Task: estimate the GGA-PBEsol result for MgZnO2 (No. 8).
Answer: smallest separation between any zinc atom and another atom 1.967 Å